r2SCAN+SOC run on WMoSi2C4 [P3m1], Al substitutional on Si (AlSi) (site 1 of 2), sublattice concentration 1/8 (remark: doubtful: it includes the strain energy of another functional's geometry) finished: substitution energy = 0.6 eV
DFT-LDA run on ZrTe5 [Cmcm], sheet, number of layers: 3 (remark: doubtful) finished: cleavage energy = 0.1 J/m²
HSE06@PBE run on orthorhombic MgGeN2 [Pna21], (100) face, 13.7 Å thick film finished: electron affinity = 3.1 eV
PBE+D3(BJ) run on HfZrTa2S8 [P2/m], neutral missing S atom (VS) (next to 2 Hf and 1 Ta), simulation box of 24 atoms finished: mean outward shift of the defect site's first shell of neighbours = 0.000 Å, largest shift of a host atom = 0.044 Å
GGA-PBE run on orthorhombic ZnSiN2 [Pna21], Ge substitutional on Si (GeSi), sublattice concentration 1/8 finished: lattice constant a = 5.311 Å, lattice constant b = 6.333 Å, lattice constant c = 5.094 Å, mean distance from the doped site to its 4 nearest neighbours = 1.863 Å, change in volume per atom = 1.338 %
GGA-PBEsol run on CuP2 [P21/c], (001) face, 13.7 Å thick film finished: ionization potential = 5.3 eV
GGA-PBEsol run on Fe2CoNi [Pmmm], (110) surface, 4.0 Å film finished: largest spin moment on one atom = 2.785 μB
MACE-MPA-0 (machine-learned potential) run on BAl2As2Sb [Imm2], (100) face, 3.9 Å thick film finished: surface energy = 0.5 J/m²